* Hf$_{3}$PbB in No. 221: r2SCAN+rVV10 elastic bulk modulus 130 GPa, shear modulus of elasticity 74 GPa, tensile modulus 186 GPa
* Co2AlSi2 in P-3m1, interstitial H: r2SCAN single-atom hydrogen binding energy in the host -0.66 eV, volume change on inserting one H atom 2.3 Å^3, change in total cell magnetisation on addition of one hydrogen atom 0.00 Bohr magnetons
* Mg-MOF-74 with Ni substituted at 1 of the six metal sites and N on the linker rings: r2SCAN-D4 PH$_{3}$ binding energy 91.8 kJ/mol, density 1.00 g cm⁻³, D$_{i}$ 11.1 Å, pore limiting diameter 10 Å
* sodium aluminum tetrafluoride (NaAlF$_{4}$) in No. 63: r2SCAN E$_{f}$ -3.6 eV atom⁻¹
* NaAs$_{4}$O$_{6}$I in No. 191: HSE06 calculated minimum direct band gap 4.16 eV
* Zn$_{4}$P$_{6}$N$_{12}$S in No. 217: r2SCAN net magnetic moment μ 0.0 μB per atom
* Ba2OTe in R-3m: r2SCAN E$_{f}$ -2.2 eV atom⁻¹
* K$_{2}$CdSiO$_{4}$ in No. 82: r2SCAN calculated electronic band gap 3.3 eV